Computed values

crystal	case	method	remark	isotropic ²⁹Si hyperfine coupling a [MHz]	axial ²⁹Si hyperfine coupling b (A∥ = a + 2b) [MHz]
Si-I	Nᵢ, charge 0, spin 1/2, about Cs symmetry, nucleus: Si with 1 N at 1.77 Å and 3 Si at 2.33 to 2.46 Å, 3.01 Å from the atom with the most spin	PBEsol on HSE06 geometries	the isotropic part lacks core polarization	-58.8	-1.22